ordered In0.5Ga0.25Al0.25Se in C2 (+4.5% biaxial (001) strain at constant perpendicular cell length) was studied in HISS, where its theoretical band gap equals 2.38 eV.
Within r²SCAN+D4, Al4PAsSb2 in Amm2 is found to have a theoretical band gap of 1.01 eV.
ordered Ge0.25Si0.75O2 in Pmmm was studied in r²SCAN, where its theoretical band gap equals 4.95 eV.
Within r²SCAN, ZnBeGe2Sb4 in I-4 is found to have a theoretical band gap of 0.34 eV.
Within WC+SOC, AlRh3 in P4/mbm (in the unit cell of Pd3Al) is found to have a theoretical band gap of 0.00 eV.
Within HSE12s, MAX-phase GaV2C is found to have a theoretical band gap of 0.00 eV.
Ca5B3O9F in Cm (at p = 6 GPa) was studied in HSE, where its theoretical band gap equals 6.36 eV.
Within LDA (VWN), MoHfSi in P-62m is found to have a theoretical band gap of 0.00 eV.
BaB2GeO6 in R-3 (uniaxial [0001] strain of +1.5%, laterally clamped) was studied in DD-RSH-CAM, where its theoretical band gap equals 8.39 eV.
Within rVV10, ScGeSbS4 in R3m is found to have a theoretical band gap of 0.37 eV.
Within PBEsol+DMFT, RhTiHf2 in P4/mmm is found to have a theoretical band gap of 0.00 eV.
ordered In2Se2.5S0.5 in Cm (-1.2% axial strain in the [010] direction) was studied in r²SCANh, where its theoretical band gap equals 1.45 eV.
ordered Mg0.25Hg0.75S0.5Te0.5 in Pm was studied in HISS+SOC, where its theoretical band gap equals 0.62 eV.
Within HSE, GeSi2C3 in Cm (-1% (001) biaxial strain) is found to have a theoretical band gap of 0.92 eV.
Within HISS, GaNi2La in R-3m is found to have a theoretical band gap of 0.00 eV.
MoCrLa2O8 in C2 was studied in r²SCAN (remark: doubtful), where its theoretical band gap equals 0.70 eV.